Simulation summary

## orthorhombic Na6CS in Pmmm, No. 47
LDA results
density of states within about 0.2 eV of the Fermi level: 0.306 states/eV per atom

## MgCdSSe in Pmm2
HSE results
theoretical band gap: 2.71 eV